Calculated properties

RbVOBr2Cl2 (space group C2, no. 5)
functional: B1WC
remark: doubtful: it includes the strain energy of another functional's geometry
energy of mixing ΔE_mix (reference states: RbVOBr4 and RbVOCl4, both in space group C2): 3.149 meV per atom